crystal; space group; case; observed; theory; remark; result
orthorhombic CsPbCl3; Pnma; -; density = 4.24 g/cm³ (orthorhombic, 298 K); r²SCAN+rVV10; -; "density 4.29 g/cm³; energy above competing phases 9 meV/atom; cohesive energy 3.39 eV/atom"
GaInAs2 on −1%-strained Ga3InAs4 (cation first, with Si–Si pairs); -; -; -; GGA-PBEsol; -; size of the barrier's strain 2.80 %
WIr; P4/mmm; -; -; GGA-PBE; -; formation energy -0.29 eV per atom
cubic GaN:Mg containing 30% cubic AlN (dopant concentration 10^16 cm⁻³, growth temperature 750 °C, anion share 1); -; -; -; VASP (PBEsol with hybrid band edges); -; acceptor level 0.222 eV
CsAc2Ag5Au; P-6m2; -; -; r²SCAN; -; formation energy -0.29 eV per atom
Li2BeO2; I-42d; -; -; r²SCAN; -; "density 2.50 g/cm³; energy above competing phases 85 meV/atom; cohesive energy 4.83 eV/atom"
TiSiTe; P4/nmm; -; -; r²SCAN+D4; -; "density 5.55 g/cm³; energy above competing phases 11 meV/atom; states at Fermi level 0.32 per eV per atom"
Ti5TaCN6; P1; -; -; a learned potential, which relaxed it where DFT didn't; -; "volume, as a learned potential alone relaxes it 10.17 Å³ per atom; formation energy, as a learned potential alone relaxes it -1.463 eV per atom; energy above rivals, as a learned potential alone relaxes it 115 meV per atom"
LiIrAl2; Fm-3m; (111) surface plane, another cut of the same face; -; GGA-PBE; -; surface energy 1.25 J/m²
CoAl3O6; R-3; -; -; r²SCAN; -; volume 8.5 Å³ per atom
GaN channel strained by −2% with In in its plane 3, covered by nine aluminum nitride planes and then TiN; -; -; -; our DFT code (PBE); planes in order from the GaN; "sheet density 21.6 10¹²/cm²; least buckling of a nitride plane 0.60 Å; depth of the electron gas 5.95 Å; subband splitting 1.13 eV"
CsZn2As2; I4/mmm; (001) surface plane; -; r²SCAN+rVV10; -; work function 1.66 eV
RePt; Pmma; (001) surface plane; -; GGA-PBE; -; work function 5.24 eV
Nd2Ni2In; Cmmm; -; -; r²SCAN; -; formation energy -0.46 eV per atom
Pd3HgH; Pm-3m; (100) surface plane; -; r²SCAN+rVV10; -; surface energy 1.54 J/m²
YAgS2; Pm; -; -; r²SCAN; -; net magnetic moment 0.00 μB per atom
Si: silicon with 1 C added and 3 Si removed, in charge state −2, structure c1478a; -; -; -; our DFT code (PBEsol); -; energy from the start -2.31 eV
zinc-doped GaAs with a dopant concentration of 10^18.16 cm⁻³, grown at 400 °C and anion share 0.55; -; -; -; VASP (PBEsol with hybrid band edges); -; "log10 of the holes per cm³ 18.11; acceptor level 0.0223 eV; log10 of the compensating charge per cm³ 12.42; supersaturation -0.195 eV"
ZrGeO4; I41/a; -; -; HSE; -; calculated band gap 5.81 eV
gold on the hydrogen-passivated, 2-atomic-plane-thick silicon film on the (110) face of GaP; -; -; -; our DFT code (r²SCAN); -; electron barrier 1.39 eV
compound BCl3 at 100 degrees C; -; -; -; B3LYP-D3(BJ) saddle energies with OrbMol vibrations in transition-state theory; -; log10 of the selectivity for oxide -4.95
calcite-type InBO3; R-3c; nitrogen dopant on an oxygen site (NO); -; r²SCAN, against HSE06's band edges; -; "defect's donor level, below the conduction-band bottom 4.41 eV; dopant's acceptor level above the valence-band top 2.87 eV; defect's deepest level, from the nearer band edge 1.83 eV"
LaIr; Pm-3m; -; -; GGA-PBE; -; formation energy -0.55 eV per atom
TbPtP; P-6m2; -; -; r²SCAN; -; formation energy -1.53 eV per atom